the gas-phase dissociative electron attachment e⁻ + CoF2Cl → CoF2⁻ + Cl by B2GP-PLYP-D3(BJ)//ωB97X-D3(BJ) (remark: not checked against measurements; spin-contaminated) -> thermochemical threshold at 0 K 0.04 eV
gas-phase dissociative ionization e⁻ + SiF(OMe)3 → Si(OMe)3 + F⁺ + 2 e⁻ by B2GP-PLYP-D3(BJ)//ωB97X-D3(BJ) (remark: not checked against measurements) -> thermochemical threshold at 0 K 24.38 eV
gas-phase dissociative electron attachment e⁻ + IrCp(CO)(CNMe) → IrCp(CNMe)⁻ + CO, CNMe: methyl isocyanide by B2GP-PLYP-D3(BJ)//ωB97X-D3(BJ) (remark: not checked against measurements) -> thermochemical threshold at 0 K 1.70 eV
gas-phase dissociative electron attachment e⁻ + HfEt(NMe2)3 → HfEt(NMe2)2 + NMe2⁻ by PBE0-D3(BJ)//ωB97X-D3(BJ) (remark: not checked against measurements) -> thermochemical threshold at 0 K 3.65 eV
electron-attachment-induced fragmentation of vapor-phase CHClBrI into CHClI⁻ and neutral Br by B2GP-PLYP-D3(BJ)//ωB97X-D3(BJ) (remark: not checked against measurements) -> thermochemical threshold at 0 K 0.88 eV
gas-phase dissociative ionization e⁻ + AlCl2(StBu) → AlCl2 + StBu⁺ (rearranged) + 2 e⁻ by B2GP-PLYP-D3(BJ)//ωB97X-D3(BJ) (remark: not checked against measurements) -> thermochemical threshold at 0 K 10.18 eV
the gas-phase dissociative electron attachment e⁻ + SiH(NHMe) → Si(NHMe) + H⁻ by r2SCAN-D4//ωB97X-D3(BJ) (remark: not checked against measurements) -> thermochemical threshold at 0 K 2.39 eV
gas-phase dissociative electron attachment e⁻ + BMe2(iPr) → BMe(iPr) + CH3⁻ by B2GP-PLYP-D3(BJ)//ωB97X-D3(BJ) (remark: not checked against measurements) -> thermochemical threshold at 0 K 4.37 eV
gas-phase dissociative ionization e⁻ + BH2(NEt2) → BH(NEt2)⁺ + H + 2 e⁻ by CCSD(T)//ωB97X-D3(BJ) (remark: not checked against measurements) -> thermochemical threshold at 0 K 10.59 eV
electron-attachment-induced fragmentation of vapor-phase TiCl₃I into TiCl₂I⁻ and neutral Cl by PBE0-D3(BJ)//ωB97X-D3(BJ) (remark: not checked against measurements) -> thermochemical threshold at 0 K 1.55 eV
gas-phase dissociative electron attachment e⁻ + BMe2(NEtMe) → BMe(NEtMe) + CH3⁻ by r2SCAN-D4//ωB97X-D3(BJ) (remark: not checked against measurements) -> thermochemical threshold at 0 K 4.10 eV
dissociative electron capture by gaseous SiH(NSi₂H₆) to give Si(NSi₂H₆) + H⁻ by ωB97M-V//ωB97X-D3(BJ) (remark: not checked against measurements) -> thermochemical threshold at 0 K 2.48 eV
electron-induced ion-pair dissociation of gaseous H₂NCH₂CH₂NH₂ into CH₂NH₂⁺ and CH₂NH₂⁻, parent molecule: ethylenediamine by ωB97M-V//ωB97X-D3(BJ) (remark: not checked against measurements) -> thermochemical threshold at 0 K 9.93 eV
reaction SbF₂Cl(g) + e⁻ → SbFCl⁺(g) + F⁻(g) + e⁻ by B2GP-PLYP-D3(BJ)//ωB97X-D3(BJ) (remark: not checked against measurements) -> thermochemical threshold at 0 K 9.83 eV
the gas-phase dissociative electron attachment e⁻ + Si(SiCl3)Cl2 → SiCl2⁻ + SiCl3 by ωB97M-V//ωB97X-D3(BJ) (remark: not checked against measurements) -> thermochemical threshold at 0 K 0.34 eV
the gas-phase ion-pair formation e⁻ + GeH2MeCl → GeH2Cl⁻ + CH3⁺ + e⁻ by r2SCAN-D4//ωB97X-D3(BJ) (remark: not checked against measurements) -> thermochemical threshold at 0 K 11.03 eV
the gas-phase ion-pair formation e⁻ + TeCl3 → TeCl2⁺ + Cl⁻ + e⁻ by B2GP-PLYP-D3(BJ)//ωB97X-D3(BJ) (remark: not checked against measurements) -> thermochemical threshold at 0 K 6.82 eV
the gas-phase dissociative electron attachment e⁻ + CF3CH2I → CF3⁻ + CH2I, parent molecule: 1,1,1-trifluoro-2-iodoethane by B2GP-PLYP-D3(BJ)//ωB97X-D3(BJ) (remark: not checked against measurements) -> thermochemical threshold at 0 K 2.37 eV
gas-phase dissociative electron attachment e⁻ + AlH2(NEtMe2) → AlH(NEtMe2)⁻ (as loosely held pieces) + H by ωB97M-V//ωB97X-D3(BJ) (remark: not checked against measurements) -> thermochemical threshold at 0 K 2.80 eV
gas-phase DEA channel Mg(OAc)₂ + e⁻ → Mg(OAc)⁻ + OAc by ωB97M-V//ωB97X-D3(BJ) (remark: not checked against measurements) -> thermochemical threshold at 0 K 4.68 eV
the gas-phase dissociative electron attachment e⁻ + RuCpCl(CO)2 → RuCp(CO)2⁻ + Cl by ωB97M-V//ωB97X-D3(BJ) (remark: not checked against measurements) -> thermochemical threshold at 0 K 1.65 eV
gas-phase dissociative electron attachment e⁻ + Rh(hfac)(cod) → Rh(cod)⁻ + hfac, cod: 1,5-cyclooctadiene, hfac: hexafluoroacetylacetonato by r2SCAN-D4//ωB97X-D3(BJ) (remark: not checked against measurements; a ground state's spin is unsure) -> thermochemical threshold at 0 K 4.74 eV
the gas-phase dissociative ionization e⁻ + HfCl4(thf) → HfCl4⁺ + THF + 2 e⁻, thf: tetrahydrofuran by PBE0-D3(BJ)//ωB97X-D3(BJ) (remark: not checked against measurements) -> thermochemical threshold at 0 K 12.13 eV
gas-phase dissociative ionization e⁻ + Mo(MeCp)(CO)2(NO) → Mo(MeCp)(CO)(NO)⁺ + CO + 2 e⁻ by ωB97M-V//ωB97X-D3(BJ) (remark: not checked against measurements; far from the other functionals; the double hybrid and the other functionals disagree) -> thermochemical threshold at 0 K 8.94 eV